First-principles data

At the r2SCAN with HSE06 band edges level, Ho at the Li position in ilmenite LiNbO3 (defect formation energy minimized over growth conditions) (remark: further charges may be stable) shows a formation energy with the Fermi level at midgap of -1.66 eV.
According to r2SCAN + SOC, FeNi4Al in C2/m has an orbital moment μL of Fe for spins parallel to [1 0 0.07] of 0.055 μB and a Fe orbital magnetic moment (spin quantization axis along b) of 0.042 μB.
At the HSE06 + SOC level, free carriers (electrons) in Ta2PdSe2S4 in C2/m, #12 shows an absolute Seebeck coefficient S(T = 900 K) at doping level N = 1e+18 cm⁻³ of -7 μV/K.
According to r2SCAN+rVV10 shifted to the HSE06 gap, AuO in P21/c has a direct optical absorption coefficient α at λ = 589 nm of 24 per μm and a theoretical maximum power conversion efficiency of a 0.5 μm thick solar cell from direct absorption of 30.4 %.
According to DFT (r2SCAN), NiGaS2 in I2_12_12_1, #24 has an rms vibrational amplitude of Ni in the a direction at 298 K of 0.113 Å, an RMS atomic displacement (Ni, b axis, 298 K) of 0.095 Å, a root mean square atomic displacement (Ni, ∥ c, 298 K) of 0.109 Å, an rms vibrational amplitude of Ga in the a direction at 298 K of 0.093 Å, an RMS atomic displacement (Ga, b axis, 298 K) of 0.095 Å and a root mean square atomic displacement (Ga, ∥ c, 298 K) of 0.093 Å.
At the r2SCAN+rVV10 level, C16H28CoN2O8 in P-1, #2 shows an average QTAIM charge of N of -1.08 e, an average QTAIM charge of H of 0.05 e, an average QTAIM charge of Co of 1.33 e, an average QTAIM charge of C of 0.56 e and an average QTAIM charge of O of -1.20 e.
At the r2SCAN+rVV10 level, a tetragonal AgGaSe2(101)/chalcopyrite MgGeP2(101) junction, coincidence cell 2 shows an ideal work of adhesion of 0.88 J m⁻² and an interface dipole energy of 0.52 eV.
According to r2SCANh, franklinite (ZnFe2O4) (remark: in its own antiferromagnetic order) has a net magnetic moment μ of 0.0 μ_B/atom.
At the DFT (r2SCAN) level, CaAc2IrO6 in P2_1/c, #14 shows a magnitude of ms(Ir) with SOC of 0.09 μB and a total spin mag. moment incl. SO coupling of 0.16 μB per formula unit.
According to r2SCAN shifted to the HSE06 gap, Li4CuOsO6 in C2 has a RI at 589 nm of 1.05.
At the r2SCAN+U level, Ba2Fe3O8 in P-1, #2 shows an energy offset ΔE to the next same-spin valence band of 0.13 eV.
According to r2SCAN+rVV10 with HSE06 band edges, the tetragonal Bi2O2Se(101)/monoclinic HgCdO2(010) heterointerface (remark: this method missed its lab check) has a conduction band offset Ec(Bi2O2Se) − Ec(HgCdO2) of 0.29 eV.